{"compound": "hydroxylated monoclinic HfO2(001), with 7.6 bridging OH per nm²", "system": "S atom (bonded to 2 H, and to Hf of the surface; donating 2 H bonds to O) of intact adsorbed H2S, coverage 0.95 per nm²", "method": "r²SCAN+rVV10", "shortest bond length S-H [Å]": 1.35, "longest bond length S-H [Å]": 1.36, "bond length S-Hf (to the surface) [Å]": 2.87, "shortest hydrogen-bond length from H to its acceptor (donated to O) [Å]": 2.07, "height above the adsorbate-free surface's top heavy atom [Å]": 1.5}